Computed values

r²SCAN+rVV10 run on wurtzite GaN with 16.7% Mg and 16.7% Si on the cation sublattice, (0001) film at -2% biaxial strain, one quasi-random Ga32Mg8Si8N48 cell finished: volume per cation = 21.58 Å^3, c/a axial ratio = 1.670, mean internal coordinate u = 0.3728, average in-plane stress (positive = tensile, negative = compressive) = -9.1 GPa
r²SCAN+rVV10 on rescaled PBEsol geometries run on MoSi2, step along [1-10] on the (110) surface, C11b structure, unreconstructed, one layer high, from the vicinal (1 1 -1) surface with terraces 7.8 Å wide, third lowest-energy edge termination in PBEsol at midway chemical potentials, whose least coordinated atom is Mo with 5 neighbours, with 1 fewer Si atom per period than the crystal and its terraces would have (remark: run without spin, though a magnetic state lies lower; such dipoles came out smaller than the few measured ones) finished: step dipole per period along the edge (positive values lower the work function) = 0.514 D
r²SCAN+rVV10//rev-vdW-DF2 run on SiF3 adsorbate on IrSi(011) with Si termination, indexed with axes b < a < c (remark: the same calculation in rev-vdW-DF2 missed its lab check) finished: formation energy E_f with respect to gaseous HF, SiH4 and H2 = -5.56 eV
PBEsol run on interstitial C at the coincidence interface of CoAl(110) with Si-terminated 3C-SiC(111), one solute atom per 0.90 nm², matched at 8:11 surface cells, rotated by 12.4°, SiC strained by 3.1% and -3.3% (remark: not checked against measurements; an idealized interface, with no sites tried inside the SiC; the host has moments that may be an artifact; the interface was relaxed in a higher electronic state) finished: most negative segregation energy from an interstitial site in bulk CoAl (negative if segregation is favoured) = -2.29 eV
r²SCAN run on Sn substitutional for Al at the θ-CuAl2 (211) twin boundary, one solute atom per 0.74 nm² (remark: not checked against measurements) finished: Rice-Wang change in work of separation per solute atom, solute at its most stable site on either fracture surface (negative if embrittling) = -0.85 eV, change in work of separation per area, solute in the most favourable surface site on either side of the fracture = -0.18 J m-2, surface binding energy of the solute with respect to a substitutional site in bulk CuAl2, most stable site on either fracture surface, negative for binding = -0.97 eV
a collision-limit estimate on CCSD(T)//PBE0-D3(BJ) run on gas-phase reaction BCl2(NHEt) → BCl2 + NHEt (remark: not checked against measurements) finished: log10 of the upper-bound first-order rate constant (s⁻¹) in the high-pressure limit at 200 °C = -40.8, log10 of the upper-bound first-order rate constant (s⁻¹) in the high-pressure limit at 300 °C = -30.3, log10 of the upper-bound first-order rate constant (s⁻¹) in the high-pressure limit at 400 °C = -22.9
r²SCAN + Landauer transport run on (101) twin boundary in MnP-type NiSi with interstitial fluorine, 0.99 solute atoms per nm² (remark: this method missed its lab check on pure metals' clean boundaries; a lower structure may exist; may not be converged) finished: ΔγGB (specific resistance change from the clean GB) = 0.24 fΩ m², ASR (area-specific resistance) = 1.91 fΩ m², mean electron reflection probability = 54.4 %, specific Landauer conductance (per unit area) = 0.2842 ×10¹⁵ S/m²
rev-vdW-DF2 with HSE06 band edges run on 2H-WSe2 in P63/mmc, interstitial Na, with the pure elements as reservoirs (remark: a lower state may be missing; not checked against measurements) finished: formation energy with the Fermi level at midgap = 0.22 eV, stable charge state q at midgap EF = 1 e
optB88-vdW//rev-vdW-DF2 run on RhH(PF3)2 adsorbed on RhSi(011) (MnP type, b < a < c setting) with Si termination (remark: the same calculation in rev-vdW-DF2 missed its lab check) finished: E_f (vs. Rh(s), HF(g), PH3(g), H2(g)) = -6.17 eV
r²SCAN molecular dynamics run on clean Pt(111) surface, one impact of a neutral 6.8 eV Xe atom, incident at 30° from the normal, on a line that passes 1.00 Å from Pt at the top and 1.90 Å from Pt at the top, slab at 0 K, depths below the host's highest atom, negative above it (remark: one trajectory, not a mean) finished: projectile–nearest-atom separation at 118.4 fs = 2.22 Å, projectile–nearest-atom separation at 160.4 fs = 2.69 Å, projectile–nearest-atom separation at 196.4 fs = 3.06 Å, projectile–nearest-atom separation at 232.4 fs = 3.46 Å, projectile–nearest-atom separation at 304.4 fs = 4.34 Å, projectile–nearest-atom separation at 340.4 fs = 4.76 Å
LDA run on tetragonal (P42/nmc) phase of HfO2 doped with Mg on 3.12% of cation sites, with 1.56% of the O sites vacant for charge compensation, clamped to the polar phase's (001) plane at -2% biaxial strain, in its own lowest orientation, one quasi-random Hf31MgO63 cell (remark: not checked against measurements) finished: computed band gap Eg (counting any defect levels) = 4.30 eV
r²SCAN-D4/SMD//B3LYP-D4 with no outer waters run on the aqueous conversion of [Cu(CN)2(H2O)2]⁻ (roughly seesaw, singlet, ligand bound by 2 C) to [Cu(CN)2(H2O)]⁻ (T-shaped, singlet, ligand bound by 2 C), balanced by liquid water; ligand, in any protonation state: cyanide (remark: not checked against measurements) finished: change in standard Gibbs free energy at 25 °C = -7.2 kJ mol⁻¹
a mean-field microkinetic model on rev-vdW-DF2 (worse than guessing on published processes) run on thermally driven Rh ALD on the (111) face of rhodium with Rh[MeC(NMe)2](CO)2, O2 and CH3OH dosed in that order, doses: 10 Pa for 2 s then 100 Pa for 10 s then 100 Pa for 10 s, with 5 s purges, Me-amd: N,N'-dimethylacetamidinate (remark: this model missed its lab check; the model has no sink for the precursor's carbon, so any that stays limits growth; no sign that the precursor is stable; rests on which adsorbates are assumed to crowd each other; the precursor may go on decomposing, so the real window may end far lower; the film may be impure) finished: upper bound of the ALD temperature window, 50–400 °C scan = 275 °C
r²SCAN on r²SCAN+rVV10 geometries run on borophosphosilicate glass (Si28B6P4O75, B:P:Si = 3:2:14), reaction Si-O + H2O → Si-OH + H-O of one molecule with one Si-O bond, at one 1.61 Å bond picked as typical, with the attacked Si bonded to 4 O, and the leaving O to 2 Si at an angle of 144° to the bond (remark: not checked against measurements; the glass is a bond-switching model; other bonds change too) finished: pre-reactive complex energy relative to the separated reactants (free molecule and empty glass) = -0.61 eV
r²SCAN run on alpha-Al2O3 in R-3c, C on O's site next to Ga on Al's site, charge -2 (remark: such values missed their lab check) finished: initial-state shift in O 1s core-electron binding energy (ΔCEBE) from its perfect-crystal value, for a single atom 3.2 Å from the defect center = -0.75 eV, initial-state shift in O 1s core-electron binding energy (ΔCEBE) from its perfect-crystal value, for a single atom 3.6 Å from the defect center = -0.47 eV, initial-state shift in O 1s core-electron binding energy (ΔCEBE) from its perfect-crystal value, for a single atom 3.7 Å from the defect center = -1.89 eV, initial-state shift in O 1s core-electron binding energy (ΔCEBE) from its perfect-crystal value, for a single atom 3.9 Å from the defect center = -1.86 eV
DD-RSH-CAM run on Al7GaN8 in #8, point defect Si_N, an ordered alloy, on the 2a site with 3 Al + 1 Ga neighbours at a mean 1.91 Å (remark: this method missed its lab check on levels) finished: zero-phonon line energy E_ZPL for capture of an electron by the defect with charge 0 = 2.68 eV, reorganisation energy λ for electron capture by a centre of charge 0 = 0.66 eV, mean phonon energy of the q → q − 1 electron-capture transition with q = 0 = 80 meV, lower bound on the electron–phonon coupling strength (Huang–Rhys S) for electron capture at defect charge 0 = 8.3, classical ΔEb for nonradiative electron capture at charge 0 = 1.55 eV, peak emission energy Eem for electron capture at charge 0 (if radiative) = 2.02 eV
transition-state theory on optB88-vdW//r²SCAN+rVV10 run on Cu2O(100) with 5.6 bridging OH per 100 Å² (model for the native oxide on copper), reaction O-H* + MoCp2H2 → O-MoH2(C5H5)* + CpH (with that O pulled off the surface; MoCp2H2 = bis(cyclopentadienyl)dihydridomolybdenum), 1.43 nm² cell, gas at 10 Pa (remark: r2SCAN+rVV10 missed its lab check on sticking probabilities; with estimated vibrations) finished: Ea(from adsorbed state, 250 °C) in the Arrhenius rate law = 1.83 eV, base-10 logarithm of the unimolecular rate constant from the adsorbed state in s⁻¹ at 250 °C = -5.5, log10 of the fraction of impinging molecules that react at 250 °C = -13.5
ωB97M-V//ωB97X-D3(BJ) run on electron-impact dissociative attachment of BOF gas forming BF and O⁻ (remark: not checked against measurements) finished: thermochemical threshold Eth(0 K) = 5.89 eV
r²SCAN on HSE06 geometries run on β-silicon nitride in #176, B_Si–V_N pair, charge -1, spin 1/2, on the N site with 3 Si at a mean 1.73 Å, about Cs symmetry, nucleus: N with 3 Si at 1.73 to 1.74 Å, 4.49 Å from the atom with the most spin, mean of 2 alike (remark: this charge is never the stable one) finished: CQ(¹⁴N) = -2.28 MHz, local spin population from Voronoi analysis = 0.005 electrons
ωB97M(2)//PBE0-D3(BJ) run on gas-phase reaction SiCl2(NMe2)2 → SiCl2(NMe2) + NMe2 (remark: not checked against measurements) finished: bond dissociation enthalpy, ΔH_298 = 418.4 kJ mol⁻¹
HSE06 run on anatase titanium dioxide, point defect Fe_Ti, in its lowest form at each charge (remark: the supercell may bias an open shell's anisotropy; a charge isn't stable at this strain; not checked against measurements) finished: defect level E(-1/-2) − Ev, hydrostatic strain with ΔV/V₀ = -1.5% = 3.751 eV
r²SCAN run on In2O3 (Ia-3) with Lu on 6.25% of the In sites (1.9×10²¹ cm⁻³), periodic array of neutral dopants, site beside 6 O, at the undoped r2SCAN lattice, a competing form, moved to the site beside 6 O, site symmetry -3 (remark: not checked against measurements) finished: energy relative to the preferred form with site symmetry 2 = 0.08 eV, mean Lu nearest-neighbour bond length = 2.200 Å, Lu displacement from the substitutional site = 0.00 Å
r²SCAN-D4//ωB97X-D3(BJ) run on gaseous RuH, name: ruthenium monohydride (remark: not checked against measurements; a ground state's spin is unsure) finished: first adiabatic ionization energy = 8.33 eV
r²SCAN+rVV10 run on am-SiO2 with a surface OH concentration of 4.1 per nm², surface O atom (bonded to H and Si, and to Al of the adsorbate; donating an H bond to O; 1.3 Å below the adsorbate-free surface's top heavy atom) beside intact adsorbed AlEt3, coverage 0.69 per nm² (remark: one small patch, and a learned potential made the glass; the surface is metastable, as it has a lower form; at best metastable, as a reacted form is lower) finished: oxygen–hydrogen bond length = 0.97 Å, oxygen–silicon bond length = 1.66 Å, surface–adsorbate O–Al bond length = 2.01 Å, hydrogen-bond distance from the donated H to the O acceptor = 2.17 Å